{"formula": "TiAg2", "sg": "#191", "xc": "HSE06", "remark": "doubtful: it includes the strain energy of another functional's geometry", "ΔE (vs. P4/nmm phase) [meV atom⁻¹]": 191.9}